compound  space group  method  mean density of states in a window of roughly ±0.4 eV centred on EF [states/eV per atom]
Cu₁₁Sb₃  Pm  r2SCAN+SOC  0.229
Sr₃Pd₂As₃  Cmcm  r2SCAN  0.352